Simulation summary

LDA gives trigonal AgSb2Te4 (P3m1) (remark: doubtful: it includes the strain energy of another functional's geometry) a formation energy from the elements of 0.11 eV atom⁻¹.

SCAN+rVV10 predicts that tetragonal CoMoNb2 (P4/mmm) has a total magnetic moment per atom of 0.35 Bohr magnetons per atom.

optB88-vdW predicts that monoclinic CaO7Ti2Zr (C2) has a volume per atom of 14.3 Å³ per atom.

r²SCAN gives tetragonal AgBiSr2 (P4/mmm) (initial space group P4/mmm, form 1) a N(E) within ~0.2 eV of EF of 0.495 states/eV per atom and an average electron speed at the Fermi level of 6.700 10⁵ m/s.

r²SCAN predicts that hexagonal CuPdTi (P6/mmm) has a crystallographic density Dx of 8.355 g cm⁻³, a mean nearest-neighbour distance of 2.518 angstrom, a unit-cell parameter a of 4.372 angstrom, a c lattice constant of 10.46 angstrom and a mean distance d_avg of the 11 nearest atoms from the Pd site of 2.744 angstrom.

GGA-PBEsol gives rhombohedral Au2ScSn (R-3m) a N(E) within ~0.4 eV of EF of 0.374 states/eV per atom and a max. Γ phonon freq. (computed cell) of 174.8 1/cm.

HSE06 gives Sc2Se3 (Fddd) (+1% biaxial strain in the (001) plane) a calculated direct band gap of 1.505 eV, an energy relative to the unstrained structure of 1.476 meV per atom and an avg. in-plane stress (+ = tension) of 1.038 GPa. In experiments on unstrained Sc2Se3 (Fddd), the band gap is 2.13 eV.

PET-OMAD-S (machine-learned potential) gives rhombohedral Al3BGaN5 (R3m) a C44 of 97.14 GPa, a Poisson's ratio νH in the Hill approximation of 0.300, a Vickers hardness (empirical model) of 14.55 GPa, a longitudinal acoustic velocity (polycrystalline average) of 9.258 km s⁻¹, a polycrystalline transverse sound velocity of 4.947 km s⁻¹ and a Debye temperature (elastic) of 769.8 K.

SevenNet-l3i5 (machine-learned potential) predicts that trigonal Ga2LaMgNi2 (P-3m1) has a wavenumber of the lowest-lying optical phonon at the Brillouin zone centre (negative if imaginary) of 82.39 1/cm.

GGA-PBEsol predicts that orthorhombic ordered BaSn1.5Ge0.5 (Imm2) has a volume per atom of 32.7 Å³ per atom.

r²SCAN gives tetragonal CuFe2MoPt4 (P4/mmm) (+1.5% biaxial strain parallel to (001), zero out-of-plane strain) a total magnetic moment per atom of 0.93 Bohr magnetons per atom.

r2SCAN-L gives tetragonal Hf4V5 (I4/mmm) a total magnetic moment per atom of 0.78 Bohr magnetons per atom.

PET-OMat-S (machine-learned potential) gives monoclinic AgCa4Pt (C2/c) a Voigt–Reuss–Hill shear modulus of 9.95 GPa, a Hill-averaged Young's modulus of 26.71 GPa, a Poisson's ratio νH in the Hill approximation of 0.343, a longitudinal acoustic velocity (polycrystalline average) of 3.148 km s⁻¹, a polycrystalline transverse sound velocity of 1.540 km s⁻¹ and a Debye temperature (elastic) of 164.7 K.

r²SCAN predicts that Mg2LaTaO6 (R-3) has a volume per atom of 12.8 Å³ per atom.

PBEsol+D3(BJ) gives MgLi2SnS4 (I-42m) a volume per atom of 21.2 Å³ per atom.

r²SCAN predicts that NiAs-type ScTe (P63/mmc) (-1.5% biaxial strain in the (10-10) plane) has a volume per atom of 25.4 Å³ per atom.